Calculated properties

[r2SCAN+rVV10//rev-vdW-DF2] (CH3)3CNH2 adsorbed on the Mo(110) surface with 2.3 preadsorbed acetylacetonate ligands per nm², 1.75 nm² cell, acac: acetylacetonate (remark: the same calculation in rev-vdW-DF2 missed its lab check on clean surfaces; the layer has a lower arrangement that the search missed; the clean surface's cell may differ in width): coverage-induced change in adsorption energy from the clean surface (positive if weaker) = 0.42 eV
[rev-vdW-DF2] Ru(dmpd)2 adsorbed on Ru(0001) precovered with 7.5 NH per nm², 1.59 nm² cell, dmpd: 2,4-dimethylpentadienyl (remark: this method missed its lab check on clean surfaces; the layer has a lower arrangement that the search missed; it binds differently on the clean surface): coverage-induced change in adsorption energy from the clean surface (positive if weaker) = 1.19 eV
[rev-vdW-DF2] Ir(C2H4)2(2,4-pentanedionate) adsorbed on Ir(111) with a precoverage of 5.6 CO per nm², 1.61 nm² cell, acac: acetylacetonate (remark: this method missed its lab check on clean surfaces; it may split as it lands; it binds differently on the clean surface): coverage-induced change in adsorption energy from the clean surface (positive if weaker) = 0.87 eV
[optB88-vdW//rev-vdW-DF2] AlI3 adsorbed on Al/Sc-terminated Al3Sc(111) precovered with 3.0 (Cp) per nm², 2.03 nm² cell (remark: the same calculation in rev-vdW-DF2 missed its lab check on clean surfaces; an adsorbed state may be short-lived; may include a further rebuilding of the surface; the clean surface's cell may differ in width; it binds differently on the clean surface): coverage-induced change in adsorption energy from the clean surface (positive if weaker) = 1.31 eV
[RPBE//rev-vdW-DF2] Rh(CH2CHCH2)3 adsorbed on the Rh(111) surface precovered with 3.8 × 10^14 I atoms/cm², slab cell with a surface area of 1.57 nm² (remark: the same calculation in rev-vdW-DF2 missed its lab check on clean surfaces; it may split as it lands; it binds differently on the clean surface): coverage-induced change in adsorption energy from the clean surface (positive if weaker) = 0.29 eV
[RPBE//rev-vdW-DF2] NiCp adsorbed on Si-terminated NiSi2(111) precovered with 15.6 Ni per nm², slab cell with a surface area of 1.15 nm² (remark: the same calculation in rev-vdW-DF2 missed its lab check on clean surfaces; it binds differently on the clean surface): coverage-induced change in adsorption energy from the clean surface (positive if weaker) = 0.09 eV
[optB88-vdW//rev-vdW-DF2] SiH3SiH2 adsorbed on Si-terminated TaSi2(10-12) precovered with 7.9 Br per nm², 1.53 nm² cell (remark: the same calculation in rev-vdW-DF2 missed its lab check on clean surfaces; the surface itself rearranges; an adsorbed state may be short-lived; the layer has a lower arrangement that the search missed; may include a further rebuilding of the surface; the clean surface was searched harder than the layer): coverage-induced change in adsorption energy from the clean surface (positive if weaker) = 1.58 eV